Computed values

Ba-doped m-HfO<sub>2</sub> (P21/c), 6.25 cat% Ba, with 3.12% compensating O vacancies, in-plane lattice fixed to the polar phase's (111) plane at +2% biaxial strain, most stable orientation of this phase, one Hf<sub>30</sub>Ba<sub>2</sub>O<sub>62</sub> special quasirandom structure by r2SCAN+rVV10 (remark: the monoclinic phase is strongly distorted) => average Born effective charge of Ba 2.80 e, average Born effective charge of Hf 5.14 e, average Born effective charge of O -2.58 e